Task: estimate the vdW-DF-cx result for AlAu₃Ga₂Ti₃Zn₃ [P1̄, #2] (remark: doubtful: it includes the strain energy of another functional's geometry).
Answer: ΔH_mix relative to TiAuZnGa (Pmmm) and TiAuZnAl (Pmmm) 0.251 meV atom⁻¹